Calculated properties

According to PBEsol on HSE06 geometries, an aluminum–vacancy defect pair (Al_Y–V_O) in C-type yttrium(III) oxide (charge -1, spin 1/2, on the Y site with 6 O at a mean 2.28 Å, about C1 symmetry, nucleus: O with 4 Y at 2.24 to 2.34 Å, 6.18 Å from the atom with the most spin) has an isotropic ¹⁷O hyperfine coupling a of -8.66 MHz, an axial ¹⁷O hyperfine coupling b (A∥ = a + 2b) of -1.17 MHz, a quadrupole coupling eQVzz/h of ¹⁷O of -0.62 MHz and a net spin on the atom (in its Voronoi cell) of 0.010 electrons.
At the DD-PBE0 on HSE06 geometries level, a beryllium–tin defect pair (Be_Ga–Sn_Ga) in beta-gallia (charge +1, spin 1/2, on the Ga site with 4 O at a mean 1.84 Å and the Ga site with 6 O at a mean 2.00 Å, about Cs symmetry, nucleus: Ga with 4 O at 1.83 to 1.88 Å, 3.36 Å from the atom with the most spin, mean of 2 alike) shows a quadrupole coupling eQVzz/h of ⁶⁹Ga of 21.3 MHz and a net spin on the atom (in its Voronoi cell) of 0.000 electrons.
According to r2SCAN+rVV10//rev-vdW-DF2, the reaction Ir(CH2CHCH2)(CO)3* → Ir(CH2CHCH2)(CO)2* + CO* on Ir(111) precovered with 3.1 CH2CHCH2 per nm² (1.61 nm² cell) (remark: the same calculation in rev-vdW-DF2 missed its lab check on clean surfaces' barriers; the clean surface's value is doubtful; it binds differently on the clean surface) has an energy of the transition state less that on the clean surface, both relative to the gas of 0.88 eV.
At the r2SCAN+rVV10 level, the band of the skeletal bend at N bonded to two C and two Ru (mixed with the Ru-C stretch of CH2 bonded to N and Ru; one mode per cell) at the reacting site after the step NMe2* → MeN=CH2* + H* (earlier: NMe2 is adsorbed alone) on bare Ru(0001) (1.0 nm² cell) (remark: the product may have lower forms) shows a share of the named motion in the band of 45 %.
At the rev-vdW-DF2 level, the reaction 4 HfCpCl3(g) + 4 SiH2I2(g) → HfSi2(s) + 3 HfCl4(g) + 2 SiI4(g) + 10 C2H2(g) + 4 H2(g) (remark: this method missed its lab check, putting depositions too far uphill) shows an electronic reaction energy of 24.52 eV, a reaction free energy with each gas at 1 bar (200 °C) of 15.70 eV, a reaction free energy with each gas at 1 bar (300 °C) of 14.09 eV and a reaction free energy with each gas at 1 bar (400 °C) of 12.47 eV.
At the r2SCAN level, an As vacancy near the interface of HfO2 on GaAs(110) (3.1 Å into the GaAs from interface 1, the upper (110) face of GaAs against HfO2, at a site bonded to 4 Ga) (remark: one site in one model; the defect moves or rebonds away from this site; the same calculation in HSE06 missed its lab check) shows an effective correlation energy U (charge 0) of -0.34 eV and an effective correlation energy U (charge -1) of 0.93 eV.
At the DD-r2SCAN level, Fe on Ga's site next to Si on Ga's site in wurtzite GaN [P63mc] (in its lowest form at each charge) (remark: not checked against measurements) shows a relaxation volume (charge 0) of -2.5 Å³, a slope of the formation energy with tensile biaxial strain in the (001) plane (charge 0) of 36 meV/%, a slope of the formation energy with tensile strain under uniaxial stress along [100] (charge 0, minimum over orientations) of -5 meV/% and a slope of the formation energy with tensile strain under uniaxial stress along [100] (charge 0, maximum over orientations) of 26 meV/%.
At the r2SCAN level, antipolar orthorhombic (Pbca) HfO2 with Cr on 12.5% of the cation sites and compensating vacancies on 3.12% of the O sites (stress-free, one quasi-random Hf28Cr4O62 cell) (remark: not checked against measurements) shows an energy relative to the polar Pca21 phase of -9.9 meV per formula unit.
At the PBEsol with a finer k-mesh on r2SCAN+rVV10 geometries level, the TiB2/o-HfO2/TiB2 stack in short circuit ((001)-oriented Pca2_1 film, B-terminated (0001) electrodes) (8 cation layers, mismatch taken up by straining the AlB2-type TiB2, abrupt interfaces, no domain walls, P = 0 taken at cubic fluorite) (remark: the same calculation in HSE06 missed its lab check) shows a hole barrier (interface that the polarization points toward) of 1.59 eV.
At the PBEsol on r2SCAN geometries level, Nb migration by the vacancy mechanism in Ti2CN [I41/amd] (an ordered alloy, on Ti's site, paired with a vacancy of Ti) (remark: not checked against measurements) shows a solute-vacancy binding energy (positive if they attract) of 0.22 eV.
At the r2SCAN level, an oxygen–vacancy defect pair (O_C–V_C) in diamond (carbon) (spin magnetic moments of 0 and 1 μB in charge states +2 and +1, respectively) (remark: may be a broken-symmetry spin state; one charge would lose its carrier to a band; this method missed its lab check) shows a transition level above valence band (+2/+1) of -0.05 eV and a transition level below conduction band (+2/+1) of 4.41 eV.
According to r2SCAN+rVV10//rev-vdW-DF2, the reaction CH3OH* → CH3O* + H* on Mo(110) precovered with 2.9 (CH3)3CN per nm² (1.75 nm² cell) (remark: the same calculation in rev-vdW-DF2 missed its lab check on clean surfaces' barriers; the clean surface's cell may differ in width) has an energy of the transition state less that on the clean surface, both relative to the gas of 0.38 eV.
At the rev-vdW-DF2//r2SCAN+rVV10 level, the reaction Sn(CH3COO)2* + F* + CH3COOH(g) → Sn(CH3COO)3* + HF(g) at a top Sn atom (originally bonded to 6 F) on SnF4(001) surface (surface area of 1.65 nm² per cell) (remark: not checked against measurements) shows a reaction energy of the ligand's uptake of -0.04 eV.
At the r2SCAN+rVV10 level, a short-circuited NbN(111)/Al0.86B0.14N(0001)/NbN(111) capacitor with a wurtzite film and N-terminated electrodes (8 cation planes thick, ordered alloy with zigzag chains of the rarer cation, rock-salt NbN strained to fit the film, single domain, at the interface that the polarization points away from) (remark: not checked against measurements; an electrode reconstructed; an interface reacted) shows an areal density of contacts from the film's N to the electrode's Nb of 10.8 per nm², a shortest length of contacts from the film's N to the electrode's Nb of 1.91 Å, a mean length of contacts from the film's N to the electrode's Nb of 2.23 Å, an areal density of contacts from the film's B to the electrode's Nb of 1.8 per nm², a shortest length of contacts from the film's B to the electrode's Nb of 2.60 Å and a mean length of contacts from the film's B to the electrode's Nb of 2.60 Å.
At the r2SCAN level, a Zn atom (with a share of the trapped electrons; neighbours O at 1.93, 2.00 and 2.05 Å; nearest metal Zn at 2.59 Å; 1.72 Å from the defect) at an O vacancy (charge 0; the missing O was bonded to 1 In and 3 Zn; nearest metals Zn at 1.7 Å, Zn at 1.7 Å, Zn at 1.7 Å, In at 2.5 Å and In at 3.4 Å) in amorphous indium-zinc oxide (1:5 In:Zn) (remark: such values missed their lab check; a learned potential made the glass) shows a quadrupole coupling C_Q of ⁶⁷Zn of 16.4 MHz and a field-gradient asymmetry η of 0.69.
At the B3LYP-D4/C-PCM level, the intermediate in the aqueous oxidation of the Si-Ge bond of SiH2(GeH3)-GeH3 (a cluster model of SiGe) by H2O2 (2 further explicit waters, etchant at 1 mol/L, multistep oxidation; at this point: adduct) shows a Si-Ge distance (bond to the leaving group) of 2.414 Å, a Si-O distance (new bond) of 1.853 Å and an angle between the new bond and the bond to the leaving group of 84 degrees.
According to RPBE on r2SCAN geometries, rhodium diffusion by exchange with a vacancy in titanium carbosilicide (Ti3SiC2) [P6_3/mmc] (substituting for Si, as a complex with a vacant Si site) (remark: not checked against measurements) has a solute-vacancy binding energy (positive if they attract) of -0.01 eV.
According to r2SCAN+rVV10, zinc blende AlN co-doped with 8.33% Ga and 8.33% La on the cation sites (fully relaxed, single Al40Ga4La4N48 SQS) (remark: not checked against measurements) has a lattice constant a of 4.473 Å.
At the HISS + one-dimensional multiphonon theory with HSE06 coupling level, Ga on Zn's site next to interstitial O in InGaZnO4 [P2/m] (with its cations ordered, net spin 1 μB at charge 0 and 0 μB at charge -1) (remark: one charge is never the lowest (negative U); other routes probably dominate; such values missed their lab check badly, and real capture can be far faster) shows a direct multiphonon capture cross-section at 300 K (hole capture at charge -1) of 3.7e-17 cm².
According to PBEsol, cobalt interstitial migration in rhombohedral lanthanum aluminum oxide [R-3c] (path: the lowest for long-range travel, charge 0) (remark: not checked against measurements) has a migration barrier of 1.40 eV.
At the ωB97X-D3(BJ) level, the product complex of the gas-phase ligand exchange Al(C2H5)2(CH3) + Zn(C2H5)2 → Al(C2H5)3 + Zn(C2H5)(CH3) (singlet) shows a Zn-C distance (bond that the reaction forms) of 2.12 Å and a Zn-C Mayer bond order (bond that the reaction forms) of 0.62.
According to LDA, wz-Al0.75Sc0.25N:Zn,Hf with 2.08% Zn and 2.08% Hf as percentages of all cation sites (zero stress, single Al34Sc12HfZnN48 SQS, homogeneous polarization switching via the nonpolar h-BN-like phase) (remark: the same calculation in r2SCAN+rVV10 missed its lab check; real films switch at far lower fields) has an intrinsic coercive field from the path's steepest slope (forward) of 12.3 MV/cm and an intrinsic coercive field from the path's steepest slope (backward) of 11.5 MV/cm.
At the LAK with a full core hole on r2SCAN geometries level, an O atom (neighbours Ga at 1.84 Å (which has 4 O), Ga at 1.91 Å (5 O), Ga at 2.03 Å (5 O)) in amorphous Ga-Zn oxide (Ga:Zn = 5:1) (defect-free, quenched sample 4, 1 eV broadening, energy scale calibrated to ZnO's measured peak) (remark: not checked against measurements; a learned potential made the glass) shows a peak cross-section of the O K-edge absorption (1st of 2 peaks) of 1.44 Mb and a peak cross-section of the O K-edge absorption (2nd of 2 peaks) of 0.55 Mb.
According to r2SCAN, an O atom (bonded to 2 In and 1 Ga; 3.52 Å from the defect) at interstitial H (charge -1; as H on metal; nearest metals In at 1.8 Å, Zn at 2.0 Å, In at 2.6 Å, Ga at 3.0 Å and Ga at 3.2 Å) in a-In–Ga–Zn–O with cation ratio In:Ga:Zn = 4:1:1 (remark: such values missed their lab check; a learned potential made the glass; usually not the lowest form at this charge) has a quadrupole coupling C_Q of ¹⁷O of 5.47 MHz and a field-gradient asymmetry η of 0.67.
At the ωB97M-V/SMD//B3LYP-D4 level, the aqueous cleavage of the Si-N bond of Si(NH2)(OH)2-NH2 (a cluster model of silicon nitride) by HF with HCl (3 further explicit waters, etchant at 1 mol/L, its parts already together, associative path) (remark: this method missed its lab check) shows a Gibbs energy of the third intermediate relative to the separated reactants (adduct, 25 °C) of -117.7 kJ/mol, a Gibbs energy of the fourth transition state relative to the separated reactants (Si-N breaks, 25 °C) of -76.8 kJ/mol and a Gibbs energy of the product complex relative to the separated reactants (25 °C) of -156.4 kJ/mol.
At the PBE0-D3(BJ) on r2SCAN+rVV10 geometries level, one Ne atom in Zr2Al2O7 glass (at one cell's bottleneck, in a ring of 3 Al, 2 Zr and 5 O atoms, centred 1.2 Å from the nearest atom of the undisturbed glass, closest contact Ne to O 2.11 Å) (remark: not checked against measurements; a learned potential made the glass; bonds of the glass change; counted from a lower form of the glass) shows a barrier to permeation (highest point of the easiest path through the glass, relative to the free gas) of 2.97 eV and a barrier to diffusion (highest point of the easiest path through the glass, relative to the lowest site) of 2.55 eV.
According to r2SCAN, ferroelectric orthorhombic ZrO2 (space group Pca21) with 3.12% of the anion sites occupied by Se (zero stress, Zr32O62Se2 supercell, single domain, axis 1 ∥ long axis, axis 3 ∥ P (fluorite reference)) (remark: not checked against measurements) has an elastic constant C11 of 337 GPa, an elastic constant C22 of 328 GPa, an elastic constant C33 of 328 GPa, an elastic constant C23 of 118 GPa, an elastic constant C13 of 98 GPa and an elastic constant C12 of 146 GPa.
According to rev-vdW-DF2, SiH3CH3 adsorbed on Si-terminated MnP-type RhSi(011) (axes b < a < c) precovered with 4.4 CH2CHCH2 per nm² (in-plane cell area 1.58 nm²) has a net Bader charge on the adsorbate of 0.00 e, a work function change on adsorption of -0.03 eV and a highest harmonic wavenumber of the adsorbate of 3026 cm-1.
According to ωB97M-V/C-PCM//B3LYP-D4, aqueous HO2⁻ etching of the Ta-N bond in TaO(OH)2-NHTaO(OH)2, the O-O bond of the etchant unbroken (cluster model of oxidised TaN_x surfaces) (3 additional explicit water molecules, 1 M etchant, pathway in which the metal first binds the incoming group) (remark: this method missed its lab check; includes the metal's uptake of water; the metal may hold too few waters; forms with a further bridge, which can be much lower, were left out) has a Gibbs energy of the fourth transition state relative to the separated reactants (Ta-N breaks, 25 °C) of -197.2 kJ/mol and a Gibbs energy of the product complex relative to the separated reactants (25 °C) of -254.6 kJ/mol.
At the HSE06 level, a scandium–vacancy defect pair (Sc_Si–V_Si) in 4H-carborundum [P6_3mc] (Si(h) and Si(k) sites, total magnetization 3 μ_B (q = -2) and 2 μ_B (q = -3)) (remark: the same atoms are lower as another defect; the spin is unsure; the pair isn't bound at some charges; such values missed their lab check) shows a relaxation energy (charge -2, from the geometry of charge -3) of 0.36 eV, a Huang Rhys factor (charge -2, from the geometry of charge -3) of 9.5, an effective phonon energy (charge -2, along the -2/-3 configuration coordinate) of 31 meV, a relaxation energy (charge -3, from the geometry of charge -2) of 0.41 eV, a Huang Rhys factor (charge -3, from the geometry of charge -2) of 11 and an effective phonon energy (charge -3, along the -2/-3 configuration coordinate) of 32 meV.
At the DD-PBE0 on HSE06 geometries level, a hafnium–hafnium defect pair (Hf_Si–Hf_Si) in alpha-quartz silicon(IV) oxide (charge +1, spin 1/2, about C1 symmetry, nucleus: O with 1 Si at 1.62 Å and 1 Hf at 1.93 Å, 2.47 Å from the atom with the most spin) shows an isotropic ¹⁷O hyperfine coupling a of -20.7 MHz, an axial ¹⁷O hyperfine coupling b (A∥ = a + 2b) of -9.02 MHz, a quadrupole coupling eQVzz/h of ¹⁷O of -2.88 MHz and a net spin on the atom (in its Voronoi cell) of 0.047 electrons.
According to PBE0-D3(BJ)//ωB97X-D3(BJ), the gas-phase oxidative addition Ir(EtCp)(CO) + Si2H6 → Ir(EtCp)(SiH3)2(CO) (remark: the same calculation in ωB97M-V missed its lab check on transition metals' reaction enthalpies; strong spin-orbit coupling is left out) has a reaction enthalpy at 298 K of -347.0 kJ/mol.